DFT results

Ti2CuGa3 (Fmmm) by r2SCAN → orbital-resolved DOS at EF for Ti 3d (eV⁻¹ per Ti atom) 0.74, orbital-resolved DOS at EF for Cu 3d (eV⁻¹ per Cu atom) 0.11, orbital-resolved DOS at EF for Ga 4s (eV⁻¹ per Ga atom) 0.011, orbital-resolved DOS at EF for Ga 4p (eV⁻¹ per Ga atom) 0.090
AsLa2Pd2Sb (P-6m2, hexagonal) by r2SCAN → orbital-resolved DOS at EF for As 4p (eV⁻¹ per As atom) 0.060